Within DFT (PBE), a sheet of SnGeS₄ (uniaxial strain of +1% in the sheet plane, transverse to the shortest primitive vector) is found to have an a-axis length of 3.560 Å, a lattice constant b of 6.260 Å, an average nearest-neighbour interatomic distance of 2.480 Å, an out-of-plane distance between the outermost atoms of 2.902 Å, a shortest S–neighbor distance in the first coordination shell of 2.460 Å and a distance from S to its farthest first-shell neighbor of 2.593 Å.